Simulation summary

r²SCAN run on gallium monoxide (GaO) (Pbca) finished: total magnetic moment per atom = 0.00 Bohr magnetons per atom
r²SCAN run on TlGaO2 (I-42d) finished: density = 7.95 g/cc, energy relative to the most stable decomposition products = 26 meV per atom, E_coh per atom = 4.20 eV/atom
r²SCAN run on Ba-Al compound BaAl₃ (Cmcm), spin-orbit: if heavy finished: Allen-Dynes logarithmic average frequency ωln (r2SCAN, any SOC correction included) = 12.2 meV, clean-limit London penetration depth (r2SCAN, with any spin-orbit correction) = 95 nm, ξ0 (clean limit, r2SCAN + any SOC correction) = 567 nm, relative spread of the superconducting gap over the Fermi surface (r2SCAN, with any SOC correction) = 151 %, λep⟨(ħω)²⟩ in r²SCAN, including any correction for spin–orbit coupling = 148 meV²
r²SCAN run on Hf-Ta-Mo-Re compound Hf₅TaMo₄Re₂ (Amm2) finished: rigidity modulus = 71 GPa, Young's modulus = 191 GPa
Eliashberg theory (on r2SCAN's linear response, with PBEsol's spin-orbit correction) run on lithium platinum germanide (Li₃PtGe₂) (I4₁/amd), spin-orbit: if heavy finished: superconducting Tc within the isotropic approximation to Eliashberg theory = 0.7 K, superconducting transition temperature from anisotropic Eliashberg theory in r2SCAN, including any correction for spin-orbit coupling = 0.7 K, electron-phonon coupling constant = 0.46, Allen-Dynes logarithmic average frequency ωln (r2SCAN, any SOC correction included) = 14.1 meV, Sommerfeld coefficient γ (r2SCAN, SOC-corrected where applicable) = 4.77 mJ/(mol K²), clean-limit London penetration depth (r2SCAN, with any spin-orbit correction) = 56 nm
r²SCAN run on scandium arsenate (ScAsO₄) (Cmmm), temperature: 300 finished: maximum directional lattice thermal conductivity at 300 K from the Boltzmann transport equation with r2SCAN = 31.61 W/mK, r2SCAN-BTE orientationally averaged lattice thermal conductivity at 300 K in the isotopically pure limit = 21.96 W/mK, four-phonon contribution to the total scattering rate of heat-carrying phonons at 300 K (BTE, r2SCAN) = 5.6 %, Λ50 at 300 K (phonon BTE, r2SCAN) = 33.5 nm, κ_lat along the a axis at 300 K from the phonon Boltzmann equation in r2SCAN = 12.42 W/mK, phonon thermal conductivity along b at 300 K from r²SCAN Boltzmann transport calculations = 21.79 W/mK
r²SCAN run on lithium copper sulfide (Li₃CuS₈) (C2/m) finished: lowest plasma energy Ep over electric-field directions = 1.46 eV, ratio of the second-largest to the largest principal plasma energy = 0.66, α_sol (flat surface) = 62 %, visible light transmittance of a film 10 nm thick = 75 %, Q_LSP (−ε′/ε″) at 633 nm = 0.12, R at 633 nm = 31 %
r2SCAN with the gap of HSE06, with independent particles run on orthorhombic BiBO finished: max. principal optical refractive index extrapolated to zero photon energy = 2.02, effective single-oscillator energy = 9.7 eV